According to r2SCAN, B3-type GaN with cation-site occupancies of 4.17% Be and 4.17% Hf (0 GPa, Ga44Be2Hf2N48 quasirandom supercell, single configuration) (remark: not checked against measurements) has a unit-cell edge length a of 4.499 angstrom.

According to HSE06 on r2SCAN geometries, an O atom (bonded to 1 In, 1 Ga and 1 Zn; 3.47 Å from the defect) at an O vacancy holding one H (charge -1; as H on metal; the missing O was bonded to 1 Ga and 2 Zn; nearest metals Zn at 1.4 Å, Ga at 1.8 Å, Zn at 2.0 Å, Zn at 3.4 Å and In at 3.6 Å) in amorphous In-Ga-Zn-O (In:Ga:Zn = 1:1:4) (remark: such values missed their lab check; a learned potential made the glass; it may ionize in a larger cell; metals trap two of the electrons, and in HSE06 such forms are almost never as stable as charge +1) has a nuclear quadrupole coupling constant C_Q of ¹⁷O of -3.41 MHz.